Formula  Space group  System  Method  DOS within ~0.4 eV of E_F [states/eV per atom]
Al8CaY3  R3m  (0001) in-plane biaxial strain of -3%, no out-of-plane cell relaxation  AM05  0.533
Sn2GeTeSe3  P1  P1 order with 46% unlike pairs  rVV10  0.359